Computed values

We ran r2SCAN meta-GGA on CaY<sub>4</sub>ReIr<sub>2</sub>AlH<sub>24</sub> in R3m (remark: without LO-TO splitting) and found that its highest zone-center phonon frequency is 2107 cm-1.

When Cr<sub>4</sub>Ti<sub>5</sub>GeO<sub>18</sub> in P-1 is calculated with HSEsol (remark: without LO-TO splitting), the highest zone-center phonon frequency is 830 cm-1.

When Al<sub>2</sub>WO<sub>6</sub> in P6/mcc is calculated with r2SCAN0 (remark: without LO-TO splitting), the highest zone-center phonon frequency is 1006 cm-1.

We ran r2SCANh on ScSbS<sub>3</sub> in Pnma (remark: without LO-TO splitting) and found that its highest zone-center phonon frequency is 339 cm-1.

When DyScS<sub>3</sub> in Pnma is calculated with r2SCANh (remark: without LO-TO splitting), the highest zone-center phonon frequency is 365 cm-1.

We ran r2SCAN0 on Cs4Al2O4(O2) in C2/m (remark: without LO-TO splitting) and found that its highest zone-center phonon frequency is 924 cm-1.

We ran r2SCANh on Rb<sub>4</sub>NaLu<sub>3</sub>Ta<sub>2</sub>O<sub>12</sub> in C2 (remark: without LO-TO splitting) and found that its highest zone-center phonon frequency is 720 cm-1.

We ran r2SCAN0 on Rb<sub>3</sub>ReO<sub>5</sub> in P3<sub>1</sub>21 (remark: without LO-TO splitting) and found that its highest zone-center phonon frequency is 932 cm-1.

We ran r2SCANh on PbCu<sub>2</sub>SiSe<sub>4</sub> in P3<sub>1</sub>21 (remark: without LO-TO splitting) and found that its highest zone-center phonon frequency is 425 cm-1.

We ran r2SCAN meta-GGA on BeSiP<sub>2</sub> in P-4m2 (remark: without LO-TO splitting) and found that its highest zone-center phonon frequency is 610 cm-1.

When MnV<sub>5</sub>O<sub>12</sub> in C2 is calculated with r2SCAN+U (remark: without LO-TO splitting), the highest zone-center phonon frequency is 796 cm-1.

When NaCaMgAlS<sub>4</sub> in Pc is calculated with r2SCAN meta-GGA (remark: without LO-TO splitting), the highest zone-center phonon frequency is 464 cm-1.

When Li<sub>3</sub>MgZrNb<sub>3</sub>W<sub>4</sub>O<sub>24</sub> in P2 is calculated with r2SCAN meta-GGA (remark: without LO-TO splitting), the highest zone-center phonon frequency is 990 cm-1.

We ran B3LYP on Zn<sub>3</sub>BeSe<sub>4</sub> in P-43m (remark: without LO-TO splitting) and found that its highest zone-center phonon frequency is 421 cm-1.

We ran r2SCAN meta-GGA on LiBiSe2 in Fd-3m (remark: without LO-TO splitting) and found that its highest zone-center phonon frequency is 217 cm-1.

When chalcopyrite BeSiN<sub>2</sub> is calculated with r2SCAN meta-GGA (remark: without LO-TO splitting), the highest zone-center phonon frequency is 902 cm-1.